Calculated properties

| Crystal | Case | Theory | Remark | net Ru GPC at 100 °C [atoms/nm²] |
|---|---|---|---|---|
| thermal ALD of Ru on Ru(0001) using Ru(CO)$_5$ and H$_2$ | doses: 10 Pa for 2 s then 100 Pa for 10 s, with 5 s purges | a mean-field microkinetic model on r2SCAN+rVV10//rev-vdW-DF2 (worse than guessing on published processes) | this model missed its lab check; the model has no sink for the precursor's carbon, so any that stays limits growth; unlimited, CVD-like growth from an endless supply of gas | 0.16 |